{"compound": "Ga2 S3", "space_group": "Imm2", "system": "P replacing S (P_S), Wyckoff position 4d (0, 0.33, 0.24), growth conditions most favorable for the defect", "method": "r²SCAN with HSE06 band edges", "remark": "further charges may be stable", "formation energy with Fermi level in mid gap [eV]": 0.58}
{"compound": "scheelite-type SrCrO4", "system": "vacant O site (Va_O)", "method": "HSE06", "remark": "further charges may be stable", "transition level above valence band (+2/+1) [eV]": 2.21, "transition level below conduction band (+2/+1) [eV]": 1.64, "transition level above valence band (+1/0) [eV]": 3.45, "transition level below conduction band (+1/0) [eV]": 0.40}
{"compound": "O25 P6 Si5", "space_group": "R-3", "system": "Al replacing Si (Al_Si), multiplicity 6, Wyckoff letter c, fractional position 0, 0, 0.43", "method": "r²SCAN with HSE06 band edges", "remark": "further charges may be stable", "zero phonon line (electron capture at charge 0) [eV]": 6.12, "relaxation energy (electron capture at charge 0) [eV]": 1.61, "mean phonon energy (electron capture at charge 0) [meV]": 95, "lower bound on the Huang Rhys factor (electron capture at charge 0)": 16.9, "classical barrier to nonradiative capture (electron capture at charge 0) [eV]": 3.16, "emission peak if radiative (electron capture at charge 0) [eV]": 4.51}
{"compound": "B1 O12 S3 Y1", "space_group": "C2/c", "system": "interstitial Y (Y_i)", "method": "r²SCAN with HSE06 band edges", "unpaired electrons (charge +3)": 0.00, "unpaired electrons (charge +1)": 0.00, "unpaired electrons (charge -1)": 0.00, "unpaired electrons (charge -2)": 1, "unpaired electrons (charge -3)": 0.00}
{"compound": "Ge1 S3 Sc4(101)", "space_group": "I4/mmm", "system": "ScS termination above ScS and ScGe", "method": "r2SCAN", "work function [eV]": 2.59}
{"compound": "Ba2HfTe2S2", "space_group": "I4/mmm", "system": "(001) surface, ending in Te over Ba", "method": "r²SCAN+rVV10", "surface energy [J/m²]": 0.32}
{"compound": "Ba3 O7 Zr2", "space_group": "I4/mmm", "system": "Al replacing Zr (Al_Zr)", "method": "r²SCAN with HSE06 band edges", "remark": "further charges may be stable", "zero phonon line (electron capture at charge 0) [eV]": 3.52, "relaxation energy (electron capture at charge 0) [eV]": 1.12, "mean phonon energy (electron capture at charge 0) [meV]": 52, "lower bound on the Huang Rhys factor (electron capture at charge 0)": 21.5, "classical barrier to nonradiative capture (electron capture at charge 0) [eV]": 1.29, "emission peak if radiative (electron capture at charge 0) [eV]": 2.40}
{"compound": "Ca1 Ge4 O9", "space_group": "C2", "system": "neutral vacant Ca site (Va_Ca), Ca-rich growth conditions", "method": "r2SCAN", "formation energy [eV]": 11.58}